r²SCAN predicts that niobium on the gallium site (Nb_Ga) in MAX-phase V2GaC (sublattice concentration 1/8) has a density of states within about 0.4 eV of the Fermi level of 0.537 states/eV per atom.